Simulation summary

| Compound | Symmetry | Method | Calculated band gap [eV] |
|---|---|---|---|
| YPdSb2 (yttrium palladium antimonide) | P4/nmm | r2SCAN | 0.0 |